{"formula": "HfSc2Mn3Ge3", "sg": "Amm2", "xc": "TPSS", "remark": "doubtful: it includes the strain energy of another functional's geometry", "E_mix (ref. ScMnGe and HfMnGe, both P-62m) [meV/atom]": 4.021}
{"formula": "Hf2ScMn3Ge3", "sg": "Amm2", "xc": "optB88-vdW", "remark": "doubtful: it includes the strain energy of another functional's geometry", "E_mix (ref. ScMnGe and HfMnGe, both P-62m) [meV/atom]": -7.286}